DFT results

r2SCAN gives tetragonal La2CaBaO2F6 (space group #99) a shear modulus G of 40 GPa and a modulus of elasticity of 105 GPa.
PBEsol gives hexagonal ThInY2N2 (space group #194) a shear modulus G of 63 GPa and a modulus of elasticity of 158 GPa.
r2SCAN predicts that rhombohedral NaGeB3 (space group #166) has a shear modulus G of 62 GPa and a modulus of elasticity of 155 GPa.
r2SCAN+U predicts that tetragonal NbNiSbO6 (space group #102) has a shear modulus G of 91 GPa and a modulus of elasticity of 236 GPa.
r2SCAN+U+rVV10 gives orthorhombic NiBaO2 (space group #63) a shear modulus G of 35 GPa and a modulus of elasticity of 94 GPa.
r2SCAN+rVV10 gives orthorhombic Zn2CdMg2Se5 (space group #44) a shear modulus G of 20 GPa and a modulus of elasticity of 55 GPa.
r2SCAN+rVV10 predicts that trigonal Ta2Ti (space group #164) has a shear modulus G of 53 GPa and a modulus of elasticity of 145 GPa.
PBEsol gives tetragonal Pt2CaO4 (space group #131) a shear modulus G of 45 GPa and a modulus of elasticity of 117 GPa.
r2SCAN predicts that Mn2Co (space group P-3m1) has a shear modulus G of 70 GPa and a modulus of elasticity of 172 GPa.
r2SCAN predicts that monoclinic lutetium oxysulfate (Lu2O2(SO4)) (space group #15) has a shear modulus G of 54 GPa and a modulus of elasticity of 144 GPa.
r2SCAN gives TaCo4Ga3 (space group I4/mmm) a shear modulus G of 98 GPa and a modulus of elasticity of 252 GPa.
r2SCAN+rVV10 gives tetragonal Sn2GaGe2 (space group #82) a shear modulus G of 18 GPa and a modulus of elasticity of 48 GPa.
r2SCAN gives tetragonal Al3Ga3OsRu2 (space group #129) a shear modulus G of 133 GPa and a modulus of elasticity of 323 GPa.
r2SCAN gives InGeTe2 (space group P4/mmm) a shear modulus G of 22 GPa and a modulus of elasticity of 57 GPa.
r2SCAN gives monoclinic Zn2CdSb3 (space group #14) a shear modulus G of 26 GPa and a modulus of elasticity of 67 GPa.
PBEsol predicts that Sc7Si12 (space group P6/m) has a shear modulus G of 65 GPa and a modulus of elasticity of 161 GPa.